First-principles data

According to r2SCAN, a (011)-oriented surface of LiSrLa3ZnSb2O12 (space group P2_1, no. 4) (remark: may be polar) has a surface energy γ of 1.44 J/m².
At the r2SCAN level, Sm2Ni2Si2I (space group I4/mmm, no. 139) shows an atomic volume of 21.9 Å³/atom.
At the HSEsol level, Pb7Al16CrSe16S16 (space group P2) shows an atomic volume of 24.0 Å³/atom.
According to the study of a defect (r2SCAN+rVV10, against HSE06's band edges, with one trapped carrier's self-interaction removed), nitrogen at the sulfur position (N_S) in π-GeS has a defect formation energy E_f (E_F at midgap, most favorable chemical potentials) of 1.81 eV.
According to r2SCAN, Cu2Cd5GaS8 (space group P-42m, no. 111) has a bulk modulus B_0 of 66 GPa.
At the HSE06, as a correction to r2SCAN+rVV10 level, the (001) surface of LiCd2InS4 (space group P2/m) (atoms: relaxed in HSE06) shows a HSE06 ionization potential of 7.29 eV and an electron affinity χ calculated with HSE06 of 4.92 eV.
At the r2SCAN level, CaSmNi2Ga2 (space group P4mm, no. 99) shows a bulk modulus B_0 of 67 GPa.
At the r2SCAN level, YNi3 (space group R3m, no. 160) shows a calculated band-gap energy of 0.00 eV.
At the LDA level, MgHf15C8N8 (space group P1, no. 1) shows an atomic volume of 11.5 Å³/atom.
At the r2SCAN+U level, MnHfTi4O12 (space group Cmmm, no. 65) shows a theoretical density of 5.36 g/cm³ and a decomposition energy ΔE_d (compound minus competing phases) of 38 meV/atom.
At the r2SCAN level, W3Ir29 (space group Pm-3m) (no spin) shows a ΔH_f of -0.11 eV per atom.
According to r2SCAN, ZrMoC2 (space group P63/mmc) has a theoretical density of 7.68 g/cm³, a decomposition energy ΔE_d (compound minus competing phases) of -8 meV/atom, a cohesive energy E_c of 7.23 eV per atom and a total density of states (TDOS) at E_F of 0.03 per eV per atom.